DFT results

4H-silicon carbide, (10-10) surface plane, 10.7 Å thick hydrogen-passivated film by PET-MAD-S 1.6 (machine-learned potential) -> surface energy γ relative to the bulk crystal and gas-phase H2 0.080 J m⁻²
orthorhombic Al3Zn2 [Immm, #71], (010) surface plane, slab thickness = 14.2 Å by DFT-PBEsol -> surface energy per unit area 1.02 J m⁻²
trigonal titanium disulfide [P-3m1, #164], two-dimensional (2D) nanosheet, 2-layer-thick film by DFT-PBE (remark: doubtful) -> DOS within ~0.2 eV of EF 0.141 states/eV per atom
trigonal ordered CrMo0.25W0.75N2 [P-3m1, #164] by PET-OMat-S (machine-learned potential) -> elastic stiffness constant C44 253.3 GPa, ω_max(Γ) of the simulation cell 627.2 1/cm, Poisson's ratio (Voigt–Reuss–Hill average) 0.221, longitudinal sound velocity vl (polycrystalline) 7.057 km/s, transverse sound velocity vt of the polycrystalline aggregate 4.222 km/s, Debye characteristic temperature from elastic data 660.8 K
orthorhombic Al3NiRu2 [Cmmm, #65], (100) surface plane, slab thickness = 8.2 Å by DFT-PBEsol -> electron work function 4.84 eV
monoclinic GeSiN2O [P21, #4], Ga atom occupying a Si lattice site, 1 out of 6 by DFT (LDA) (remark: doubtful: it includes the strain energy of another functional's geometry) -> ΔE_sub 4.37 eV
orthorhombic Al2Ni3Be [Cmmm, #65] by DFT-PBE -> length of lattice vector a 4.016 Å, b-axis length 12.01 Å, cell parameter along the c axis 2.772 Å
tetragonal ordered SrHf0.25Ti0.25Zr0.5O3 [P4/m, #83] by DFT-PBEsol -> static dielectric constant 89.5